intermediate in the aqueous cleavage of the Ti-N bond of Ti(OH)3-NHTi(OH)3 (a cluster model of the oxidised surface of a nitride of Ti) by F⁻, 3 further explicit waters, etchant at 1 mol/L, a path on which the metal first binds the new group; at this point: with the bond whole and a new group other than water on the metal / ωB97M-V/SMD//B3LYP-D4 / Ti-F WBO (newly formed bond): 0.60